Calculated properties

r2SCAN run on Cu8Ni4Fe3AlS16 [P-4] finished: modulus of rigidity = 29 GPa, Young's modulus = 79 GPa